Crystal; Space group; Functional; Average electron effective mass [mₑ]
C₁₈H₁₂P₄; P1̄, No. 2; BEEF-vdW; 1.21
C₅RuSe₅; C2/c, No. 15; HSE06; 2.70